Simulation summary

2H-AlN, C_Al, in the q = -1 charge state by DFT (r2SCAN) (remark: such values missed their lab check) -> ΔEB(N 1s) w.r.t. perfect bulk (initial-state approx., 1 atom, 5.2 Å from defect center) -0.55 eV